Computed values

At the ωB97M-V//ωB97X-D3(BJ) level, the gas-phase dissociative ionization e⁻ + GaMe2Ph → GaMePh⁺ + CH3 + 2 e⁻ (remark: not checked against measurements) shows a 0 K thermochemical threshold energy of 9.10 eV.
At the HSE06 on r²SCAN+rVV10 geometries level, polar orthorhombic (Pca21) ZrO2 with Gd on 6.25% of the cation sites and compensating vacancies on 1.56% of the O sites ((001) film, biaxial strain ε = -2%, one Zr30Gd2O63 quasirandom cell, lowest-lying unconstrained +P to −P path found, 32 f.u.) (remark: not checked against measurements) shows a transition-state energy for polarization switching, relative to the initial polar state of 18.6 meV per formula unit.
At the DFT (LDA) level, tetragonal (P42/nmc) HfO2 with Lu on 12.5% of the cation sites and Nb on 12.5% of the cation sites (stress-free, one quasi-random Hf24Lu4Nb4O64 cell) (remark: the same calculation in r2SCAN+rVV10 missed its lab check) shows a direction-averaged clamped-strain static permittivity of 38.0, a smallest principal component of the clamped static dielectric tensor of 23.2, a middle eigenvalue of the static dielectric tensor at fixed strain of 42.5 and a maximum principal value of the clamped static dielectric tensor (constant strain) of 48.1.
According to r²SCAN on r²SCAN+rVV10 geometries, the 8-cation-layer unsupported (100) slab of anatase TiO2 (space group I41/amd) (2 by 1 cell, each surface having taken up 7 H2O for every 72 Å²) (remark: the same calculation in r2SCAN+rVV10 missed its lab check) has a surface energy (mean of both faces, relative to the crystal and free H2O at 0 K) of -0.55 J m-2 and an adsorption energy per H2O relative to the bare film (negative if favorable) of -0.856 eV.